Computed values

Compound & Symmetry & Case & Method & Result \\
\hline
aluminum gallium nitride (Al5GaN6) & P31m & -4.5% [0001] uniaxial strain, lateral dimensions fixed & PET-OMat-S (machine-learned potential) & energy difference ΔE with respect to the unstrained lattice 25.11 meV/atom; uniaxial stress (+ tensile, − compressive) -16.24 GPa \\
lead selenide & - & freestanding sheet, uniaxial strain εyy = +0.5%, y in-plane and ⊥ shortest lattice vector & PET-OMat-S (machine-learned potential) & energy difference ΔE with respect to the unstrained lattice 0.108 meV/atom; σ2D (uniaxial, tensile positive) 0.147 N/m \\